At the HSE12s level, a (112̄0)-oriented surface of NaLi₄NBr₂ (R3̄m, no. 166) (5.7 Å thick layer) shows a VBM depth below vacuum of 4.0 eV.
At the r²SCAN+D3(BJ) level, SrSnF6 (Fm-3m) shows a calculated minimum vertical band gap of 6.731 eV.
At the mBEEF level, BaPbF6 (R-3) shows an electron effective mass of 0.89 m_e.
According to DFT (r2SCAN), NaLiCa2In2F12 (P3) (remark: doubtful) has a harmonic mean of the directional hole effective masses of 5.806 m_e.
At the vdW-DF-C09 level, Ba₃PbO₄ (Amm2, no. 38) (remark: doubtful: it includes the strain energy of another functional's geometry) shows an E_mix (ref. PbO and BaO, both Pbcm) of -39.51 meV/atom.
According to DFT (LDA), neutral Si on the Ge site (Si(Ge)) (site 2 of 5) in Ge₅Si₄C (Imm2, no. 44) (50-atom cell, μi = μi(pure element)) (remark: doubtful: it includes the strain energy of another functional's geometry) has a defect formation energy of 0.0 eV.
At the DFT (PBEsol) level, a (010)-oriented surface of Ta₅Ru₆Pt (Immm, no. 71) (10.2 Å thick layer) shows a surface energy per unit area of 2.8 J/m2.
According to r²SCAN+D4+SOC, a (100)-oriented surface of Sr₂Cu (I4/mcm, no. 140) (11.4 Å thick layer) has a mean density of states in a window of roughly ±0.2 eV centred on EF of 0.788 states/eV per atom.
At the rVV10 level, Hf₄TaSe₁₀ (P1̄, no. 2) shows a mean density of states in a window of roughly ±0.4 eV centred on EF of 0.291 states/eV per atom.
At the DFT (r2SCAN) level, a neutral missing Au atom (v(Au)) in Pd₂AuSn (P4/mmm, no. 123) (32 atoms per supercell) shows a mean density of states in a window of roughly ±0.4 eV centred on EF of 0.464 states/eV per atom.
At the r²SCAN+D3(BJ) level, Pd₃V₂S₈ (P3̄m1, no. 164) shows a V/N of 22 Å³ per atom.
At the DFT (PBEsol) level, a (001)-oriented surface of orthorhombic CsO₄I (Pnma, no. 62) (14.4 Å thick layer) shows an EA of 4.7 eV.
At the DFT (PBEsol) level, a (100)-oriented surface of AgCuSb (I4/mmm, no. 139) (4.2 Å thick layer) shows a work function Φ of 4.2 eV.
At the DFT (r2SCAN) level, Pt₂AgCuAl₄ (Pmm2, no. 25) shows a cell length a of 3.853 angstrom, a lattice parameter b of 3.878 angstrom and a cell parameter along the c axis of 7.907 angstrom.
At the DFT (PBEsol) level, Ga substituting for B (Ga(B)) in ruthenium diboride (Pmmn, no. 59) (1-in-16 replacement) shows a ΔE_sub of 2.3 eV.
According to DFT (r2SCAN), a neutral O interstitial (Oᵢ) in CoNi₂Cu₅ (Pm, no. 6) (32-atom cell, μi = μi(pure element)) has a defect formation energy of 0.5 eV.
According to hybrid DFT (HSE06), a neutral missing Cd atom (v(Cd)) (site 5 of 5) in Cd₅HgSeTe₅ (P3m1, no. 156) (36 atoms per supercell) (remark: doubtful) has a calculated largest energy gap near the Fermi level of 0.661 eV, a total spin magnetic moment of the cell of 0.500 Bohr magnetons and a maximum local spin moment of 0.073 Bohr magnetons.
At the DFT (r2SCAN) level, a (100)-oriented surface of Mn₂Hg₅ (P4/mbm, no. 127) (4.9 Å thick layer) shows a surface energy per unit area of 0.5 J/m2.
According to DFT (r2SCAN), VCo₃Ni₃ (P6₃/m, no. 176) (remark: doubtful) has a cell length a of 6.608 angstrom, a cell parameter along the c axis of 4.016 angstrom, a density ρ of 8.831 g/cm3, a mean nearest-neighbour distance of 2.458 angstrom and a minimum distance between any two atoms of 2.449 angstrom.
According to DFT (r2SCAN), a neutral N vacancy (site 4 of 5) in Ta2NbV2N5 (P3m1) (40-atom cell) (remark: doubtful) has a mean density of states in a window of roughly ±0.4 eV centred on EF of 0.201 states/eV per atom, a spin polarization near EF of 29.07 %, a total spin magnetic moment of the cell of 0.988 Bohr magnetons and a maximum local spin moment of 0.675 Bohr magnetons.
According to MS-PBEl, Mg₂NiSi (P6₃/mmc, no. 194) (remark: doubtful: it includes the strain energy of another functional's geometry) has a ΔHf of -0.2 eV per atom.
According to r²SCAN+SOC, Sc2RuAl3 (P63/mmc) has a mean density of states in a window of roughly ±0.4 eV centred on EF of 0.570 states/eV per atom.
According to HSE12, a neutral Si vacancy (next to 3 Co, 4 Hf, 1 Si and 1 Zr) in Hf2ZrCo2Si3 (Cmcm) (48-atom cell) has a mean density of states in a window of roughly ±0.4 eV centred on EF of 0.426 states/eV per atom.
At the hybrid DFT (HSE06) level, the (010) surface of Rb2TiF5 (Immm) (9.5 Å film) shows a maximum local spin moment of 0.800 Bohr magnetons.